compound  case  functional  remark  reactive adsorption energy E_ads vs. gas-phase adsorbate (more negative = stronger binding) [eV]
NH adsorbed on α-cristobalite SiO2(101) with 2.4 OSiMe3 and 2.4 OH per nm²  coverage 0.61 per nm², reacted: CH4N (with CH3 from the surface, on Si)  HSE06-D3//r2SCAN+rVV10  not checked against measurements; one of several forms of this termination; other products may be lower  -4.51
Cl2 on NH-covered TiN(111) (θ = 1 ML NH, next-layer N sites)  coverage 1.08 per nm², reacted: split into 2 × Cl (on Ti), 1 Cl-Cl bond opened  vdW-DF2  not checked against measurements; an idealized termination  -3.64
SOCl2 adsorbed on hydroxylated monoclinic HfO2(-111), with 2.3 terminal OH and 2.3 bridging OH per nm²  coverage 0.76 per nm², reacted: split into SOCl (on Hf and O) and Cl (on Hf), 1 S-Cl bond opened  RPBE-D3//r2SCAN+rVV10  not checked against measurements; other products may be lower  -1.89
adsorbed NO on the clean p(2×2)-reconstructed Si0.5Ge0.5(100) surface with buckled dimers  coverage 0.82 per nm², reacted: split into N (on Ge and Si) and O (on Ge and Si), 1 N-O bond opened  rev-vdW-DF2//r2SCAN+rVV10  the same calculation in r2SCAN+rVV10 missed its lab check; one random arrangement of the alloy; other products may be lower  -3.98
trimethylsilyl chloride on clean Mo(110)  coverage 0.89 per nm², reacted: split into SiC3H9 (on Mo) and Cl (on Mo), 1 Si-Cl bond opened  rev-vdW-DF2  the same calculation in r2SCAN+rVV10 missed its lab check; other products may be lower  -2.35
atomic N adsorbed on Si(111), with one H on each top Si atom  coverage 0.87 per nm², reacted: NH (with H from the surface, on Si)  HSE06-D3//r2SCAN+rVV10  not checked against measurements; other products may be lower  -4.16
InMe3 adsorbed on Ge(100)-(2×1), with one OH and one H on each dimer, and every OH on the same side of the row  coverage 0.78 per nm², reacted: split into InC2H6 (on O) and CH3 (on Ge), 1 In-C bond opened  HSE06-D3//r2SCAN+rVV10  not checked against measurements; other products may be lower  -1.61
PH3 on a fluorinated rutile SnO2(110) slab with 4.7 terminal and 4.7 bridging F per square nanometre  coverage 0.78 per nm², reacted: PH3F (with F from the surface, on F)  r2SCAN+rVV10  not checked against measurements; electrons probably enter the slab's conduction band, so it's sensitive to the cell and method; depends on the slab's thickness; other products may be lower  -0.48
SiH2Cl2 adsorbed on bare GaN(10-10)  coverage 1.01 per nm², reacted: split into SiH2Cl (on Ga and N) and Cl (on Ga), 1 Si-Cl bond opened  HSE06-D3//r2SCAN+rVV10  not checked against measurements; other products may be lower  -3.54
XeF2 on AlN(0001) with 75% of top Al sites capped by NH2 and 25% by NH3  coverage 1.00 per nm², reacted: split into Xe (unbound), F (unbound) and F (on Al), 2 Xe-F bonds opened  RPBE-D3//r2SCAN+rVV10  not checked against measurements; the slab has an unscreened polarization field; other products may be lower  -4.17
dimethylaluminum chloride on clean Rh(111)  coverage 1.01 per nm², reacted: split into AlCH3Cl (on Rh) and CH3 (on Rh), 1 Al-C bond opened  r2SCAN+rVV10  this method missed its lab check; counts from the monomer, though the vapour can be largely dimers; other products may be lower  -2.53
octafluorocyclobutane adsorbed on bare θ-TaN(0001), ending in Ta  coverage 1.12 per nm², reacted: split into C4F6 (unbound) and 2 × F (on Ta), 2 C-F bonds opened  vdW-DF2  the same calculation in r2SCAN+rVV10 missed its lab check; the surface is metastable, as it has a lower form; other products may be lower  -5.23
MoCl5 adsorbed on W(110), with half a layer of O in threefold hollows (2×1)  coverage 0.88 per nm², reacted: split into MoCl4 (on O and W) and Cl (on W), 1 Mo-Cl bond opened  vdW-DF2  not checked against measurements; other products may be lower  -2.48
Si(OEt)4 adsorbed on bare anatase TiO2(101)  coverage 0.52 per nm², reacted: split into SiC6H15O3 (on O and Ti) and C2H5O (on Ti), 1 Si-O bond opened  HSE06-D3//r2SCAN+rVV10  not checked against measurements; other products may be lower  -2.44
SiCl2 adsorbed on bare Ru(0001)  coverage 0.99 per nm², reacted: split into SiCl (on Ru) and Cl (on Ru), 1 Si-Cl bond opened  vdW-DF2  the same calculation in r2SCAN+rVV10 missed its lab check; other products may be lower  -3.00
ZnCl2 adsorbed on bare β-Ga2O3(010)  coverage 0.73 per nm², reacted: split into ZnCl (on Ga and O) and Cl (on Ga), 1 Zn-Cl bond opened  rev-vdW-DF2//r2SCAN+rVV10  not checked against measurements; the surface is metastable, as it has a lower form; other products may be lower  -2.77